Computed values

[r²SCAN] Mg4NiIn (space group No. 71): worst-axis ρ0λ = 24.9 ×10⁻¹⁶ Ω m²
[r²SCAN] Ni8Pd2Cu (space group No. 2): worst-axis ρ0λ = 10.0 ×10⁻¹⁶ Ω m², degree of transport spin polarisation = 71 %
[r²SCAN] MnNi2 (space group I41/amd): worst-axis ρ0λ = 14.5 ×10⁻¹⁶ Ω m², degree of transport spin polarisation = 51 %
[r²SCAN+rVV10] Ba4CuZn (space group No. 123): worst-axis ρ0λ = 42.0 ×10⁻¹⁶ Ω m², degree of transport spin polarisation = 4 %
[r²SCAN] BaPd2SnS4 (space group No. 121): worst-axis ρ0λ = 101 ×10⁻¹⁶ Ω m²
[r²SCAN] VWCrRh9 (space group R3m): worst-axis ρ0λ = 17.5 ×10⁻¹⁶ Ω m², degree of transport spin polarisation = 0.0 %
[r²SCAN] CaYNi2Si4 (space group No. 38): worst-axis ρ0λ = 24.4 ×10⁻¹⁶ Ω m²
[r²SCAN] La2Au4AlGe3 (space group No. 115): worst-axis ρ0λ = 28.7 ×10⁻¹⁶ Ω m²
[r²SCAN] TiV2B4 (space group No. 71): worst-axis ρ0λ = 27.3 ×10⁻¹⁶ Ω m²
[r²SCAN] Ba3RhAu2 (space group Pnma): worst-axis ρ0λ = 52.7 ×10⁻¹⁶ Ω m²
[r²SCAN] CaPd2Zn9 (space group No. 141): worst-axis ρ0λ = 15.6 ×10⁻¹⁶ Ω m²
[r²SCAN] ScNi6P4 (space group No. 187): worst-axis ρ0λ = 20.5 ×10⁻¹⁶ Ω m²
[r²SCAN] Hf2V4Ga3C3 (space group No. 15): worst-axis ρ0λ = 44.5 ×10⁻¹⁶ Ω m²
[r²SCAN] Hf6NbZn5 (space group Immm): worst-axis ρ0λ = 22.4 ×10⁻¹⁶ Ω m²
[r²SCAN] Ca4Ag3Sn (space group R-3m): worst-axis ρ0λ = 20.5 ×10⁻¹⁶ Ω m²
[r²SCAN] NiPt6Ge (space group Fmmm): worst-axis ρ0λ = 13.5 ×10⁻¹⁶ Ω m², degree of transport spin polarisation = 8 %
[r²SCAN] FeRuPt6 (space group No. 12): worst-axis ρ0λ = 20.8 ×10⁻¹⁶ Ω m²
[r²SCAN] Sc6ZnP2Se3 (space group No. 12): worst-axis ρ0λ = 47.2 ×10⁻¹⁶ Ω m²
[r²SCAN] Ca4SiP (space group No. 141): worst-axis ρ0λ = 41.6 ×10⁻¹⁶ Ω m²
[r²SCAN] La2Au5Al8Si2 (space group No. 65): worst-axis ρ0λ = 34.9 ×10⁻¹⁶ Ω m²
[r²SCAN+rVV10] HfInBi2 (space group No. 166): worst-axis ρ0λ = 251 ×10⁻¹⁶ Ω m²
[r²SCAN] Ba2Zn4GaAl3 (space group No. 115): worst-axis ρ0λ = 19.7 ×10⁻¹⁶ Ω m²
[r²SCAN] Ca2Ag3Au4 (space group No. 69): worst-axis ρ0λ = 19.8 ×10⁻¹⁶ Ω m²
[r²SCAN] Ti4NbFe (space group No. 12): worst-axis ρ0λ = 21.5 ×10⁻¹⁶ Ω m², degree of transport spin polarisation = 20 %
[r²SCAN] Ta2NiPd6 (space group No. 136): worst-axis ρ0λ = 19.0 ×10⁻¹⁶ Ω m²
[r²SCAN+rVV10] La2InBi (space group Cmcm): worst-axis ρ0λ = 251 ×10⁻¹⁶ Ω m²
[r²SCAN] mooihoekite (Cu9Fe9S16): worst-axis ρ0λ = 194 ×10⁻¹⁶ Ω m², degree of transport spin polarisation = 65 %
[r²SCAN] Y3Ag4SnS8 (space group No. 166): worst-axis ρ0λ = 123 ×10⁻¹⁶ Ω m²
[r²SCAN] AgAu5Ga2 (space group No. 71): worst-axis ρ0λ = 13.3 ×10⁻¹⁶ Ω m²
[r²SCAN] Sr2ScS3 (space group No. 164): worst-axis ρ0λ = 136 ×10⁻¹⁶ Ω m²
[r²SCAN] Ca2YAg3 (space group Cmmm): worst-axis ρ0λ = 18.9 ×10⁻¹⁶ Ω m²
[r²SCAN] V3RuIr6 (space group No. 11): worst-axis ρ0λ = 21.2 ×10⁻¹⁶ Ω m², degree of transport spin polarisation = 4 %